Simulation summary

A surface Al atom (bonded to 4 O, and to O of the adsorbate; 1.7 Å below the adsorbate-free surface's top heavy atom) beside intact adsorbed AlMe2(OiPr) on amorphous Al2O3 with 7.2 OH groups/nm² (coverage 0.90 per nm²) was studied in r2SCAN ΔSCF on r2SCAN+rVV10 geometries (remark: its lab check passed, but had no case like this; one small patch, and a learned potential made the glass; the surface is metastable, as it has a lower form; a bond of the surface opens), where its core-level Al 2p3/2 binding-energy shift (relative to the substrate's own line) equals 0.58 eV, its initial-state part of the Al 2p3/2 shift (relative to the substrate's own line) equals 0.48 eV and its final-state (screening) part of the Al 2p3/2 shift (relative to the substrate's own line) equals 0.10 eV.

A Zr atom (bonded to 6 O at 1.97 to 2.25 Å; 2.4 Å from the defect's centre; 1.1 Å into the orthorhombic Hf0.5Zr0.5O2 from the interface) at an O vacancy (charge +2; 0.3 Å into the orthorhombic Hf0.5Zr0.5O2 from the interface) in a stack of orthorhombic Hf0.5Zr0.5O2(100)/amorphous SiO2 stack was studied in HSE06 ΔSCF (remark: atoms' shifts narrowly missed their lab check; one small model of the interface; the alloy is an ordered stand-in; includes a wider rearrangement of the stack; atoms move off their sites; the defect has rebonded away from its first site), where its core-level Zr 3d binding-energy shift (relative to the same atom without the defect) equals 0.35 eV.

Interstitial Ru in tetragonal PbTiO3 (P4mm) was studied in r2SCAN with HSE06 band edges (remark: a lower state may be missing; less sure for a partly filled d or f shell; the host's gap is unsure), where its transition level above valence band (+2/+1) equals 1.26 eV, its transition level below conduction band (+2/+1) equals 1.80 eV, its transition level above valence band (+1/0) equals 1.57 eV and its transition level below conduction band (+1/0) equals 1.48 eV.

Within DFT-r2SCAN, a Zn atom (bonded to 4 O; 3.51 Å from the defect) at an O vacancy holding one H (charge -1; as H on metal; the missing O was bonded to 2 In and 1 Zn; nearest metals Zn at 1.4 Å, Ga at 1.5 Å, In at 2.4 Å, Zn at 2.9 Å and Zn at 3.5 Å) in InGaZnO4 quenched into the amorphous state at 3 K ps⁻¹ (remark: not checked against measurements; a learned potential made the glass; metals trap two of the electrons, and in HSE06 such forms are almost never as stable as charge +1; without the cell's charged background, about 0.2 eV higher per unit of positive charge; with the core hole its sign may differ) is found to have an initial-state Zn 1s binding-energy shift (relative to its element's mean in the defect-free film) of 0.01 eV and an initial-state Zn 1s binding-energy shift (relative to the same atom without the defect) of -0.54 eV.

Mn incorporated on the Ni sublattice (MnNi) in nickel disilicide (No. 225) was studied in DFT-r2SCAN (remark: not checked against measurements), where its isotropic principal value of the elastic dipole (positive if it expands the crystal) equals -5.1 eV.

Within DFT-PBEsol, the band of the O-H stretch of OH bonded to two Hf (one mode per cell) at the reacting site before the step O-HfCl3* + H2O → O-HfCl2(OH)* + HCl (earlier: HfCl4 binds at O-H and loses Cl as HCl) on hydroxylated m-HfO2(-111) (2.3 terminal OH and 2.3 μ-OH per nm²) (1.3 nm² cell) (remark: such values missed their lab check in r2SCAN+rVV10) is found to have a harmonic wavenumber of 3657 cm-1.

Within r2SCAN+rVV10, antipolar Pbca-ZrO2 with 9.38% of the host cations replaced by titanium (stress-free, one quasi-random Zr29Ti3O64 cell) is found to have a volume per cation site of 33.10 Å³.

Within RPBE, a vacancy–Ag defect pair (VAu–AgAu) in face-centered cubic gold (in the lowest form on its migration path) (remark: a rival form or path lies close; the same calculation in PBEsol missed its lab check) is found to have an isotropic principal value of the elastic dipole (positive if it expands the crystal) of -5.9 eV.